{"compound": "bare Al(111) surface", "system": "surface Al atom (bonded to 9 Al, and to C of the adsorbate; 0.1 Å above the adsorbate-free surface's top heavy atom) beside the adsorbed product of the step CoCp(CO)2 → Co(C5H5)(CO)* + CO*, 0.91 nm⁻² coverage", "method": "r2SCAN+rVV10", "remark": "the product may have lower forms", "shortest bond length Al-Al [Å]": 2.81, "longest bond length Al-Al [Å]": 2.88, "bond length Al-C (to the adsorbate) [Å]": 2.00}